Calculated properties

- Al2 Co1 in Fm-3m, #225: BEEF-vdW mean atomic volume 15.1 Å³/atom
- Cu2 Ni1 Sn4 in C2/m, #12: BEEF-vdW (remark: doubtful: it includes the strain energy of another functional's geometry) formation energy per atom -0.03 eV atom⁻¹
- rock-salt scandium monosulfide, substitutional Li on the Sc site, 6.25% Li doping: DFT-PBEsol density of states within about 0.4 eV of the Fermi energy 0.478 states/eV per atom
- Al5 Ti2 Zr1 in I4/mmm, #139, substitutional Sn on the Al site (next to 8 Al and 4 Zr), substitution level 1/25: HISS density of states within about 0.4 eV of the Fermi energy 0.337 states/eV per atom
- ordered CsPbI1.5Br1.5 in Pmc2_1, #26: DFT-PBEsol mean atomic volume 40.6 Å³/atom
- Cu1 Ga1 O4 Sn2 in C2/m, #12, (1 0 0) facet, 5.6 Å slab: mBEEF (remark: doubtful: it includes the strain energy of another functional's geometry) surface formation energy 0.17 J m⁻²
- Al2 C1 in P6_3/mmc, #194, substitutional Hg on the Al site, substitution level 1/36: DFT-HSE06 density of states within about 0.4 eV of the Fermi energy 0.075 states/eV per atom
- KMnF3 (potassium manganese trifluoride), (100) film, ≈9 Å thick, F → Br substitution at the outermost F sites: DFT-r2SCAN ionization energy 6.04 eV
- Ni1 Zr8 in I4/mmm, #139: DFT-HSE06 density of states within about 0.4 eV of the Fermi energy 1.122 states/eV per atom
- Mo5 Ti2 in R-3m, #166, substitutional vanadium on the Mo site (site 2 of 3), substitution level 1/20: r²SCAN+rVV10+SOC energy of substitution 0.22 eV
- Ni3 V1 in Pmmn, #59: DFT (LDA) (remark: doubtful: it includes the strain energy of another functional's geometry) formation energy per atom -0.27 eV atom⁻¹
- Co1 Ni1 Si2 Ti2 in Pmc2_1, #26: OFR2 density of states within about 0.4 eV of the Fermi energy 0.712 states/eV per atom